When MgRhSb [F-43m] is calculated with r2SCAN meta-GGA, the average volume of magnesium atoms by Bader partitioning is 6.1 Å3, the average volume of rhodium atoms by Bader partitioning is 25.6 Å3 and the average volume of antimony atoms by Bader partitioning is 28.0 Å3. When tetragonal Sc₂Pd₉Sn [P4/mmm] is calculated with r2SCAN meta-GGA, the average volume of scandium atoms by Bader partitioning is 9.9 Å3, the average volume of palladium atoms by Bader partitioning is 17.2 Å3 and the average volume of tin atoms by Bader partitioning is 15.4 Å3.